DFT results

A C atom (bonded to 3 H and Al; one of 2 alike) of intact adsorbed AlMe2(OiPr) on Ir(111) with a quarter monolayer of O adsorbed at fcc hollows in a (2×2) pattern (θ = 0.98 nm⁻²) was studied in r²SCAN on r²SCAN+rVV10 geometries (remark: at best metastable, as a reacted form is lower), where its Bader charge of C (ground state) equals -0.69 e, its Bader charge of C (with the core hole, counting its charge) equals -1.36 e and its adsorbate's gain of Bader electrons with the core hole (which overstates the charge transfer) equals 0.27. Within transition-state theory on r²SCAN-D4//PBE0-D3(BJ), the gas-phase reaction GeMe3(vinyl) → GeHMe3 + C2H2 (remark: not checked against measurements) is found to have a log10 of the high-pressure rate constant in s⁻¹ (200 °C) of -23.7, a log10 of the high-pressure rate constant in s⁻¹ (300 °C) of -17.2 and a log10 of the high-pressure rate constant in s⁻¹ (400 °C) of -12.6. A C atom (in C13H17HfO4; bonded to H, 2 C and Hf; C-C 1.41 to 1.42 Å, C-Hf 2.53 Å; one of 4 alike) of the adsorbed product of the step O-Hf(MeCp)2(OMe)* + O3 → O-Hf(MeCp)(OMe)(MeCpO3)* (earlier: Hf(MeCp)2Me(OMe) binds at O-H and loses Me as CH4) on α-cristobalite SiO2(101) with 4.9 Q³ silanols/nm² (θ = 0.61 nm⁻²) was studied in HSE06 ΔSCF on r²SCAN+rVV10 geometries (remark: not checked against measurements; the product may have lower forms), where its core-level C 1s binding-energy shift (relative to C bonded to H, 2 C and Hf in gaseous Hf(MeCp)2Me(OMe), 1.42, 1.42 and 2.50 Å from its heavy neighbours) equals 0.57 eV. a near-interfacial As-centered dangling bond (back-bond atoms: 2 Ga) in Al2O3-covered, As-terminated GaAs(001) (0.7 Å into the GaAs from interface 1, the upper As-terminated (001) face of GaAs against Al2O3, total charge 0, reaction: As• + H2 → As-H + H) was studied in LC-ωPBE + transition-state theory with a kT/h prefactor (remark: one path at one site in one model; a route with other bond changes is lower; the released atom ends up bonded, not free; not checked against measurements), where its log10 of the zero-point-corrected forward rate per second (at 125 °C) equals 6.3 and its log10 of the zero-point-corrected forward rate per second (at 400 °C) equals 9.2. Within HSE06-D3(BJ)//r²SCAN+rVV10, the reaction Mo(NtBu)2(NMe2)* + H2 → MoH(NtBu)(NHtBu)(NMe2)* on amorphous Si3N4 with 4.3 NH2 and 4.3 NH per nm², carrying the product of N-H* + Mo(NtBu)2(NMe2)2 → N-Mo(NtBu)2(NMe2)* + HNMe2 (2.33 nm² cell) (remark: not checked against measurements; its edge-sharing tetrahedra may be unusually reactive; one patch of a glass that a learned potential made; the slab has a lower form) is found to have an activation barrier (from the adsorbed state) of 1.26 eV, a transition-state energy (relative to the separated reactants) of 1.16 eV and a reaction energy (from the separated reactants to the adsorbed products) of 0.19 eV. A Ga atom (bonded to 4 O; 3.47 Å from the defect) at an O vacancy (charge 0; the missing O was bonded to 2 In and 1 Ga; nearest metals In at 1.9 Å, In at 1.9 Å, Ga at 3.0 Å, In at 3.1 Å and Ga at 3.5 Å) in amorphous InGaZnO4 (a-InGaZnO4) was studied in r²SCAN (remark: not checked against measurements; a learned potential made the glass; with the core hole its sign may differ), where its initial-state Ga 1s binding-energy shift (relative to its element's mean in the defect-free film) equals 0.07 eV and its initial-state Ga 1s binding-energy shift (relative to the same atom without the defect) equals 0.10 eV. The reaction Si-H* + SiMe3(NMe2) → Si-SiMe3* + HNMe2 (ligand exchange on a hydrogen-ended surface) on Si(110), with one H on each top Si atom (1.25 nm² cell) was studied in r²SCAN+rVV10, where its length of the new Si-Si bond in the product equals 2.40 Å. Within HSE06 on r²SCAN geometries, an In atom (bonded to 6 O at 2.12 to 2.36 Å) in amorphous In2O3 (defect-free, quenched sample 4) (remark: such values missed their lab check, which had only other elements; a learned potential made the glass) is found to have a quadrupole coupling C_Q of ¹¹⁵In of 210 MHz. the non-symmetric 77° grain boundary on (1 0 0)_1/(3 -2 6)_2 in NiSi of the MnP type was studied in r²SCAN (remark: not checked against measurements), where its grain boundary energy equals 1.21 J/m². tetragonal (P42/nmc) Hf0.5Zr0.5O2 with Ga on 6.25% of the cation sites and compensating vacancies on 1.56% of the O sites (clamped to the polar phase's (111) plane at +3% biaxial strain, in its own lowest orientation, one quasi-random Hf15Zr15Ga2O63 cell) was studied in r²SCAN+rVV10 (remark: the tetragonal cell is distorted, and is tetragonal only on average), where its mean Born effective charge of Ga equals 3.28 e, its mean Born effective charge of Hf equals 5.16 e, its mean Born effective charge of Zr equals 5.31 e and its mean Born effective charge of O equals -2.60 e. Within RPBE ΔSCF on r²SCAN+rVV10 geometries, an N atom (bonded to 2 C and Sn) of intact adsorbed Sn(NMe2)4 on bare, unpassivated (110) NiAl (θ = 1.08 nm⁻²) (remark: its lab check passed, but had no case like this; partly dissociated, with a bond stretched by over 18%; the hole is probably overscreened in this small cell; a charge-transfer final state, so the main line may lie higher) is found to have a core-level N 1s binding energy (from the Fermi level, calibrated to one measured line) of 398.09 eV. A C atom (in C2H6N; bonded to 3 H and N; 1.5 Å above the adsorbate-free surface's top heavy atom) of the adsorbed product of the step SiMe3(NMe2) → SiMe3* + NMe2* on clean m-ZrO2(-111) (θ = 0.75 nm⁻²) was studied in HSE06 ΔSCF on r²SCAN+rVV10 geometries (remark: its lab check passed, but had no case like this; the product may have lower forms), where its core-level C 1s binding energy (from the vacuum level of the adsorbate-free surface, calibrated to one measured line) equals 289.97 eV. Pb at the Hf position (Pb_Hf) in ordered Hf0.5Zr0.5O2 (P-1, triclinic) (atomically ordered alloy) was studied in r²SCAN with HSE06 band edges (remark: a further charge may be stable), where its highest stable charge equals 0.00 e and its lowest stable charge equals -2 e. Ge solute atom at an Zr lattice site near the I2 SF on (0001) of Zr (P63/mmc, hexagonal) was studied in RPBE on r²SCAN geometries (remark: not checked against measurements), where its segregation energy (on the site nearest the fault plane, negative if bound) equals -0.330 eV. Sb substituting for Si at the coincidence interface of C54 TiSi2(001) with Si-terminated 3C-SiC(111) (one solute atom per 0.59 nm², matched at 3:7 surface cells, rotated by 10.7°, SiC strained by 1.6% and 1%, with a the shortest axis and c the longest) was studied in GGA-PBEsol (remark: the same calculation in r2SCAN missed its lab check; an idealized interface, with no sites tried inside the SiC; includes a transfer of charge that parted faces wouldn't have), where its Rice-Wang change in the work of separation per solute atom (negative if embrittling) (solute on the SiC fracture surface) equals -1.67 eV. Within PBEsol on HSE06 geometries, an O vacancy with added N (charge +1; 6.7 Å into the amorphous InGa3Zn2O8 from the interface; nearest its centre are N at 0.0 Å, O at 1.5 Å and Ga at 2.0 Å) in a stack of amorphous HfO2/amorphous InGa3Zn2O8 heterostructure (remark: atoms' shifts narrowly missed their lab check; one small model of the interface; includes a wider rearrangement of the stack) is found to have an initial-state O 1s binding-energy shift caused by the defect (one atom 1.5 Å from the defect's centre) of 2.11 eV, an initial-state Ga 2p binding-energy shift caused by the defect (one atom 2.0 Å from the defect's centre, the lower in value of 2 sorts there) of 0.16 eV, an initial-state Ga 2p binding-energy shift caused by the defect (one atom 2.0 Å from the defect's centre, the higher in value of 2 sorts there) of 0.31 eV, an initial-state In 3d binding-energy shift caused by the defect (one atom 2.3 Å from the defect's centre) of 0.15 eV, an initial-state Ga 2p binding-energy shift caused by the defect (one atom 2.8 Å from the defect's centre) of 0.36 eV and an initial-state O 1s binding-energy shift caused by the defect (one atom 2.9 Å from the defect's centre) of 0.19 eV.